Simulation summary

Hf3MoC2Si2 (P3m1) was studied in r²SCAN, where its calculated energy band gap equals 0.00 eV.

CaLa2Ru (R-3m) was studied in HSE06 (remark: without LO-TO splitting), where its highest optical phonon frequency at Γ equals 137 cm⁻¹.